Computed values

When a Hf atom (in C6H17HfN2O; bonded to 2 N and O, and to 2 O of the surface) of the adsorbed product of the step O-Hf(NEtMe)3* + H2O → O-Hf(NEtMe)2(OH)* + HNEtMe (earlier: Hf(NEtMe)4 binds at O-H and loses NEtMe as HNEtMe) on hydroxylated (-111) surface of monoclinic ZrO2 with 4.5 bridging OH groups per nm² (adsorbate coverage of 0.75 per nm²) is calculated with r2SCAN+rVV10 (remark: the product may have lower forms), the shortest bond length Hf-N is 2.06 Å, the longest bond length Hf-N is 2.16 Å, the bond length Hf-O is 2.10 Å, the shortest bond length Hf-O (to the surface) is 1.90 Å, the longest bond length Hf-O (to the surface) is 2.18 Å and the height above the adsorbate-free surface's top heavy atom is 1.1 Å.

When an extra F atom in amorphous Ta50Si20N30 (in one cell, at the highest saddle of the easiest endless path, with nearby atoms Ta 2.02, Ta 2.27, N 2.36 Å away, without zero-point energy) is calculated with RPBE on rescaled r2SCAN geometries (remark: not checked against measurements; a most stable site has a host atom moved to another place, and a lower one may have been missed; for H in metallic glasses such barriers are mostly above the measured ones; a learned potential made the glass), the activation energy of diffusion is 2.34 eV.